| crystal | symmetry | system | functional | remark | result |
|---|---|---|---|---|---|
| K3MnCrO8 | R3m, No. 160 | Ba_K defect, site 3a: 0 0 0.19 | r²SCAN with HSE06 band edges | further charges may be stable; Its formation energy is below zero at every Fermi level, so either the crystal takes up this defect in bulk, or a competing phase that would limit it isn't listed | 0–0 transition energy for hole capture starting from charge state 0 0.68 eV; relaxation energy for hole capture in charge state 0 0.58 eV; mean phonon energy ħω for hole capture at q = 0 69 meV; Huang–Rhys factor S (lower bound, hole capture, q = 0) 8.4; classical energy barrier for hole capture by multiphonon emission at charge 0 0.00 eV |
| Ba3Al2P4 | Pnma | (011) surface, ending in Ba over AlP | r²SCAN+rVV10 | - | calculated electronic band gap of the surface 1.56 eV |
| wolframite-type NiMoO4 | P2/c | (001) surface, ending in O over O, from the bulk band edges | r²SCAN+U | - | EA 5.75 eV |
| Cd2Zn2Te3Se | C2 | (30-1) surface, ending in ZnTe over Cd2TeSe, from the bulk band edges | HSE06 | - | VBM depth below vacuum 5.76 eV |